Simulation summary

compound	symmetry	theory	remark	harmonic mean of the directional hole effective masses [m_0]
LaLuCu₂O₂S₂	#99	mBJ	-	1.310
Cs₂K₂OCl₂	#139	r2SCAN	doubtful	1.716